First-principles data

In-Ga-Zn oxide (amorphous, 1:4:1 metal atomic ratio), O atom (neighbours Ga at 1.93 Å (which has 5 O), In at 2.11 Å (6 O), In at 2.27 Å (6 O)), no defects, quench #2, broadening = 1 eV, energy calibrated to expt. ZnO peak by LAK with a full core hole on r²SCAN geometries (remark: such values missed their lab check; a learned potential made the glass) -> peak energy of the O K-edge absorption (5th of 5 peaks) 545.0 eV